Fe4Pd5Ag [P4/mmm, tetragonal]
functional: r²SCAN
C_abs/V of a small sphere in water (400–700 nm): 16 μm²/μm³
C_abs/V of a small sphere in water (700–1350 nm): 5.1 μm²/μm³